{"compound": "α-cristobalite SiO2(101) slab with single (Q3) silanols at a coverage of 4.9 nm⁻²", "system": "I atom (bonded to In; accepting an H bond from O; one of 3 alike) of intact adsorbed InI3, adsorbate coverage of 0.61 per nm²", "method": "r2SCAN on r2SCAN+rVV10 geometries", "net Bader charge of the iodine atom in the ground state [e]": -0.43, "net Bader charge of the core-ionized iodine atom, core-hole charge included [e]": 0.19, "adsorbate Bader electron gain in the core-hole state (overstates charge transfer)": 0.09, "peak-to-peak variation of the initial-state iodine 3d5/2 shift among like atoms [eV]": 0.23}
{"compound": "adsorbate-free Ta (110) facet", "system": "I atom (bonded to 4 Ta of the surface; one of 2 alike) of reacted SiH2I2 (split into SiH (on Ta), H (on Ta) and 2 × I (on Ta)), adsorbate coverage of 0.81 per nm²", "method": "r2SCAN on r2SCAN+rVV10 geometries", "remark": "other products may be lower", "net Bader charge of the iodine atom in the ground state [e]": -0.56, "net Bader charge of the core-ionized iodine atom, core-hole charge included [e]": -0.15, "adsorbate Bader electron gain in the core-hole state (overstates charge transfer)": 0.63}
{"compound": "hydroxylated (0001) slab of wurtzite ZnO (bridging OH: 5.6 nm⁻²)", "system": "I atom (in I3Sn; bonded to Sn, and to Zn of the surface; one of 2 alike) of the adsorbed product of the step O-H* + SnI4 → O-SnI3* + HI, adsorbate coverage of 0.92 per nm²", "method": "r2SCAN on r2SCAN+rVV10 geometries", "remark": "the slab has an unscreened polarization field; the product may have lower forms", "net Bader charge of the iodine atom in the ground state [e]": -0.52, "net Bader charge of the core-ionized iodine atom, core-hole charge included [e]": 0.08, "adsorbate Bader electron gain in the core-hole state (overstates charge transfer)": 0.28, "peak-to-peak variation of the initial-state iodine 3d5/2 shift among like atoms [eV]": 0.12}